Sr3Ti2O6 (I4/mmm)
functional: AM05
theoretical electronic band gap: 0.00 eV

ZrPtGe (Pnma), (010) slab, 7.9-Å-thick slab
functional: r²SCAN
theoretical electronic band gap: 0.00 eV

TaMo10 (C2/m), (100) surface, 5.6 Å film
functional: HSE
theoretical electronic band gap: 0.00 eV

FeCr2S4 (C2/m), (001) surface, 5.1 Å film
functional: HSE
theoretical electronic band gap: 0.00 eV

Sr2ZnPAs (Cmc2_1), (110) slab, 16.3-Å-thick slab
functional: optB88-vdW
theoretical electronic band gap: 0.66 eV

Sb2STe2 (R-3m), nanosheet, 2-layer
functional: HISS
theoretical electronic band gap: 1.03 eV

TiNiCuAl (F-43m), (110) slab, 8.3-Å-thick slab
functional: HSE
theoretical electronic band gap: 0.00 eV

RuCoCu2 (P4/mmm), (110) slab, 5.3-Å-thick slab
functional: HSE
theoretical electronic band gap: 0.00 eV

Co (P6/mmm), (10-10) slab, 11.2-Å-thick slab
functional: GGA-PBEsol
theoretical electronic band gap: 0.00 eV
lab value: bulk Co (P63/mmc): band gap 0 eV (a metal, no gap)

YScIn2N4 (I-4m2), (100) slab, 9.4-Å-thick slab
functional: GGA-PBEsol
theoretical electronic band gap: 0.96 eV

MgWSe4 (P2/c)
functional: HSE
theoretical electronic band gap: 0.00 eV

CrAl12, slab cut parallel to the (001) plane, ≈8 Å thick, Al → Zn substitution at the outermost Al sites
functional: HSEsol
theoretical electronic band gap: 0.00 eV

PtSe2 (R-3m), sheet, 1 layer
functional: rev-vdW-DF2
theoretical electronic band gap: 1.28 eV
lab value: PtSe2 (1T, P-3m1): band gap 1.79 eV (monolayer, scanning tunneling spectroscopy)

Mg3IrAu2 (P4/mmm), (110) slab, 4.4-Å-thick slab
functional: HSE
theoretical electronic band gap: 0.00 eV

TiVO4 (Pmc2_1), (110) slab, 10.4-Å-thick slab
functional: PBEsol+DMFT
theoretical electronic band gap: 0.48 eV

Zn4SSe2Te (Amm2)
functional: r²SCAN
theoretical electronic band gap: 1.12 eV